Simulation summary

With HSE06, on the structure from r2SCAN+U, we obtain for monoclinic CoCu2SiO5 (C2/m, no. 12) an optical dielectric constant of 3.59.